Simulation summary

Compound  Symmetry  Theory  Remark  Mixing enthalpy with respect to Pm-3m LaAlO3 and Pm-3m LaTiO3 [meV atom⁻¹]
La3Ti2AlO9  P-3m1  SevenNet-0 (machine-learned potential)  doubtful: the cell and its end members may not have kept one structure  10.54